Computed values

Q: What does PBEsol on r2SCAN geometries give for the tellurium recoil atom in Sb₂Te₃ (tetradymite structure, 3-fold coordinated by Sb, 140-atom supercell at 0 K, r2SCAN+rVV10 lattice constants, recoil ~3° from [10-10] and 64° from a bond direction, impact parameter 1.8 Å with the Sb atom 4.9 Å ahead, single trajectory at 8.29 eV recoil energy) (remark: not checked against measurements)?
A: The potential energy over the perfect crystal's (at the trajectory's highest frame) is 5.40 eV.